Compound & Space group & System & Theory & Result & experiment \\
\hline
ZnBe(CN2)2 & I212121 & - & DFT-r2SCAN & bulk elastic modulus 96 GPa & - \\
IrMoB & Pnma, no. 62 & - & DFT-r2SCAN & ρ$_{calc}$ 13.89 g/cm^3; ΔE vs. competing phases 107 meV/atom; E$_{coh}$ per atom 6.64 eV atom⁻¹; Fermi-level density of states 0.33 per eV per atom & - \\
GdCsF$_4$ & P2$_1$/m, no. 11 & - & DFT-r2SCAN & ρ$_{calc}$ 5.25 g/cm^3; ΔE vs. competing phases 16 meV/atom; E$_{coh}$ per atom 5.29 eV atom⁻¹ & - \\
W$_2$CdRb$_4$O$_6$F$_6$ & R-3m, no. 166 & - & r2SCAN+rVV10 & bulk elastic modulus 39 GPa & - \\
Ta3W4C3 & P4/nmm & - & DFT-r2SCAN & mean atomic volume 13.1 Å^3/atom & - \\
BiCuSe2 & Pnma & - & DFT-r2SCAN & ρ$_{calc}$ 7.11 g/cm^3; E$_{coh}$ per atom 3.12 eV atom⁻¹ & - \\
AlHf$_3$C$_2$ & P-3m1, no. 164 & - & DFT-r2SCAN & ρ$_{calc}$ 11.01 g/cm^3; ΔE vs. competing phases 14 meV/atom; E$_{coh}$ per atom 7.20 eV atom⁻¹; Fermi-level density of states 0.29 per eV per atom & AlHf3C2 (P63/mmc): density 10.65 g/cm³ (theoretical density from lattice parameters) \\
(110)-oriented ScHf$_2$Ge$_4$VSe$_{12}$ surface & C2, no. 5 & - & DFT-r2SCAN & H$_2$O adsorption energy ΔE$_{ads}$ in the molecular state from r2SCAN -1.07 eV & - \\
MgSn2Sb2 & Cmc21 & - & r2SCAN+rVV10 & calculated band gap 0.00 eV & - \\
LiCuAl2Se2S2 & C2 & As on Se's site & the study of a defect (r2SCAN, along one configuration coordinate) & room-temperature spectral width of the acceptor emission 0.34 eV; Huang–Rhys parameter S of the defect center 8.7 & - \\
Ra$_2$PO$_2$N$_2$H & P2$_1$2$_1$2$_1$, no. 19 & - & G0W0 from r2SCAN & one-shot GW band gap 5.17 eV & - \\
Y$_2$La$_4$O$_9$ & C2/m, no. 12 & - & DFT-HSE06 & calculated band gap 4.98 eV & - \\
RbV4O10 & Cmcm & - & DFT-r2SCAN & bulk elastic modulus 67 GPa & - \\
Cu$_8$Ba$_3$KS$_8$ & C2/m, no. 12 & - & DFT-r2SCAN & net magnetization 0.00 μB per atom & - \\
Y$_2$Ca$_3$Ge$_5$ & Cmcm, no. 63 & - & DFT-r2SCAN & G-modulus 46 GPa; Young's modulus E 112 GPa & - \\
Bi$_4$Cu$_3$La$_3$ & I-43d, no. 220 & - & DFT-HSE06 & calculated band gap 0.53 eV & - \\